Computed values

## bare (110)-oriented tantalum surface, C atom (bonded to 3 H and N; one of 6 alike) of intact adsorbed HfCp(NMe2)3, surface coverage 0.81 nm⁻²
r²SCAN ΔSCF on r²SCAN+rVV10 geometries results
remark: its lab check passed, but had no case like this; partly dissociated, with a bond stretched by over 18%
C 1s binding energy (referenced to the Fermi level, calibrated to one measured line): 285.73 eV